Simulation summary

## Ga2AlBN4 in Cm
MACE-MPA-0 (machine-learned potential) results
energy of formation: -0.70 eV per atom

## InAl2P2As in Imm2
LDA results
energy of formation: -0.44 eV per atom

## ordered Sn0.375Ge0.625 in Cm
PBE results
energy of formation: 0.06 eV per atom

## Mg3CdGe4O8 in Pm
LDA results
remark: doubtful: it includes the strain energy of another functional's geometry
energy of formation: -1.70 eV per atom